First-principles data

monoclinic Li4SeO5(0 0 1) slab (C2/c), film 11.6 angstroms in thickness; TASK; VBM depth below vacuum 5.6 eV
Hf3Zr2S9Te, sheet; optB88-vdW (remark: doubtful); VBM depth below vacuum 5.4 eV
RbLuO2 (P63/mmc), (11-20) surface, 6.8 Å film; r²SCAN+D3(BJ); VBM depth below vacuum 3.2 eV
Cs2AgVS4 (Fddd), (010) surface, 7.0 Å film; HSE06; VBM depth below vacuum 4.9 eV
triclinic HMnCl3 (P-1), two-dimensional crystal, layer number N = 1; rVV10 (remark: not the ground state); VBM depth below vacuum 6.1 eV
BaVSn2F8 (P-1), (010) surface, 11.0 Å film; HSE06; VBM depth below vacuum 4.2 eV
triclinic ordered ReS0.5Te1.5 (P-1), two-dimensional crystal, 2-layer slab; HSE06+D3; VBM depth below vacuum 5.2 eV
beta2-ThNa2F6(10-10) slab, film 15.6 angstroms in thickness; OFR2; VBM depth below vacuum 7.7 eV
monoclinic B5As3Sb2(1 0 0) slab (C2), film 15.7 angstroms in thickness; LDA; VBM depth below vacuum 5.5 eV
orthorhombic InBiSe3(0 0 1) slab (Pnma), film 13.5 angstroms in thickness; HSE06; VBM depth below vacuum 6.0 eV
monoclinic Bi2Sb2STe5 (P2/m), two-dimensional crystal, 2-layer slab; r²SCAN+rVV10; VBM depth below vacuum 5.1 eV
rhombohedral Al4CdSb4S(11-20) slab (R3m), film 8.7 angstroms in thickness; mBEEF; VBM depth below vacuum 5.5 eV
IrBiTe (P213), (001) surface, 16.3 Å film; HSE06; VBM depth below vacuum 5.0 eV
tetragonal TiRb2Cl4Br2(1 0 0) slab (I4/mmm), film 10.7 angstroms in thickness; LDA; VBM depth below vacuum 6.8 eV
SrYAuSe3, (010) film, about 8 Å thick (on the ordered crystal's own axes), with S for the outermost Se; PBEsol; VBM depth below vacuum 5.5 eV
rhombohedral In2S3(11-20) slab (R-3c), film 6.6 angstroms in thickness; LDA; VBM depth below vacuum 6.3 eV
ZnSr2O2I2, two-dimensional crystal; r²SCAN+D4; VBM depth below vacuum 5.4 eV
tetragonal TaLaO4(1 0 1) slab (I4_1/a), film 9.7 angstroms in thickness; r2SCAN; VBM depth below vacuum 5.5 eV
orthorhombic Au2SrSiSe4(0 1 0) slab (I222), film 11.6 angstroms in thickness; HSE06; VBM depth below vacuum 5.8 eV
monoclinic SnCsFBr2(0 1 0) slab (P2_1/m), film 8.7 angstroms in thickness; HSE06 (remark: doubtful: the cells may differ in a second way, such as a distortion that only some of them made, so their differences needn't come from the stated change); VBM depth below vacuum 6.2 eV
ZrSe2Cl2, fluorine on the chlorine site in a sheet, 8.33% F doping; HSE06; VBM depth below vacuum 6.4 eV
BeCN2 (I-4m2), (100) surface, 5.9 Å film; LDA; VBM depth below vacuum 6.1 eV
ZnPSeS2, two-dimensional crystal; HLE16; VBM depth below vacuum 7.6 eV
tetragonal UNa4O5(0 0 1) slab (I4/m), film 6.9 angstroms in thickness; PBEsol+U; VBM depth below vacuum 4.0 eV
orthorhombic Nb2MgS4(0 0 1) slab (Pnnm), film 8.4 angstroms in thickness; r²SCAN+rVV10; VBM depth below vacuum 4.4 eV
In3Ga3STe5 (Cm), sheet, 2 layers; r²SCAN+D3(BJ) (remark: doubtful); VBM depth below vacuum 5.2 eV
beta-ZrBaF6(1 1 0) slab, film 15.8 angstroms in thickness; r2SCAN; VBM depth below vacuum 8.8 eV
monoclinic HfMg2O4(1 0 0) slab (C2/m), film 21.1 angstroms in thickness; rev-vdW-DF2; VBM depth below vacuum 6.5 eV
MgPb4S2Se3 (R3m), (11-20) surface, 8.3 Å film; r2SCAN (remark: doubtful: the cells may differ in a second way, such as a distortion that only some of them made, so their differences needn't come from the stated change); VBM depth below vacuum 5.0 eV
chalcopyrite AgInSe2 (I-42d), (110) surface, 8.6 Å film; LDA; VBM depth below vacuum 5.8 eV
trigonal Ti2WSiC4(11-20) slab (P3m1), film 6.5 angstroms in thickness; PBEsol; VBM depth below vacuum 4.0 eV
tetragonal Ag2KPSe4(1 0 0) slab (I-42m), film 3.4 angstroms in thickness; HSE06; VBM depth below vacuum 5.9 eV